{"formula": "OH adsorbates on η2-CuAl(001) with Al/Cu termination, b < c < a axis convention", "case": "1.23 nm² surface supercell", "xc": "rev-vdW-DF2", "remark": "not checked against measurements; the surface itself rearranges; at best metastable in rev-vdW-DF2; lies above a mixture of thinner and denser layers in rev-vdW-DF2; may be far too high, as forms that rebuild the surface were set aside", "mean formation energy per adsorbate at 8.1 per nm², against H2O(g) and H2(g) [eV]": -1.41, "mean formation energy per adsorbate at 12.2 per nm², against H2O(g) and H2(g) [eV]": -1.23}